Calculated properties

Within PBEsol, InCu2BS4 [I-4, #82] is found to have a shear modulus (Hill average) of 37.98 GPa, a Young's modulus (Hill average) of 100.7 GPa, a highest zone-centre vibration of the computed cell of 595.1 cm⁻¹, an energy of mixing from CuInS2 and CuBS2 in the I-42d structure of 27.18 meV/atom, a Poisson's ratio (Hill average) of 0.325 and a longitudinal speed of sound in a polycrystal of 5.628 km/s. Within PBEsol, full-Heusler BiAuSr2 is found to have a Poisson's ratio (Hill average) of 0.260, a longitudinal speed of sound in a polycrystal of 2.999 km/s, a transverse speed of sound in a polycrystal of 1.707 km/s and an elastic Debye temperature of 181.2 K. Within HSE06, Nb3Al5 [Cmmm] is found to have a calculated band gap of 0.00 eV. Tl2SCl6 [Fm-3m, #225] was studied in PBEsol (remark: without LO-TO splitting), where its highest zone-center phonon equals 341 cm⁻¹. Within HSE06, WN2 [P-6m2, #187] is found to have a calculated band gap of 1.68 eV. Within r2SCAN, NiB [P63/mmc] is found to have a resistivity times mean free path, ρλ (in the basal plane) of 6.977 10⁻¹⁶ Ω m² and a resistivity times mean free path, ρλ (along c) of 7.305 10⁻¹⁶ Ω m². Within vdW-DF-cx, SnTaHfSe6 [P3m1, #156] is found to have a volume of 23.8 Å³ per atom. Within PBEsol, ordered Mg0.75Cd0.25O [P3m1, #156] is found to have an elastic constant C13 of 79.41 GPa, an elastic constant C33 of 200.2 GPa, an elastic constant C44 of 29.09 GPa, a Poisson's ratio (Hill average) of 0.358, a longitudinal speed of sound in a polycrystal of 6.316 km/s and a transverse speed of sound in a polycrystal of 2.968 km/s.